First-principles data

crystal	case	method	interface segregation energy with respect to a bulk-like site in In₀.₅Ga₀.₅P [eV]	interface segregation energy with respect to a bulk-like site in In₀.₅Al₀.₅P [eV]	partitioning energy (bulk In₀.₅Al₀.₅P minus bulk In₀.₅Ga₀.₅P) [eV]	shift of the VBO and CBO (In₀.₅Al₀.₅P − In₀.₅Ga₀.₅P) [eV]
Sb_P at the In₀.₅Al₀.₅P/In₀.₅Ga₀.₅P(001) interface	1.55×10¹⁴ per cm²	r²SCAN	0.00	-0.19	0.19	0.00